Simulation summary

TaMo (Amm2) was studied in PBEsol, where its electron-phonon coupling constant λ equals 0.326 and its mean free path of electrons at 300 K equals 11.21 nm.
Pt2GeSi (Cm) was studied in PBEsol (remark: doubtful), where its avg. Fermi velocity vF equals 10.49 10⁵ m/s.
Within rVV10, PtPO2F6 (Cmmm) is found to have a total magnetic moment per atom of 0.10 Bohr magnetons per atom.
Within PBEsol, Hf3PtS7Te (#160) (remark: doubtful: the gap is so narrow that the bands may be inverted) is found to have a harmonic average of the effective mass of holes over crystal directions of 0.486 m_0.
RbSnAs (#160) was studied in rMS-RPBEl, where its harmonic average of the effective mass of holes over crystal directions equals 0.362 m_0.
In2STe2 (#44) was studied in PBEsol, where its average volume per atom equals 31.7 Å3/atom.
Within LDA, KCdTlCl6 (#149) (remark: doubtful: it relaxed to a cell whose proportions differ from the given one's by over 8%; without LO-TO splitting) is found to have an ω_max(Γ) of 252 cm^-1.
Ag2TlBiCl6 (#146) was studied in HSE06, where its computed bandgap energy equals 3.99 eV.